Computed values

spinel MnFe2O4, start: r²SCAN+U by DFT (r2SCAN+U) => band gap of the r2SCAN+U starting point for G0W0 0.89 eV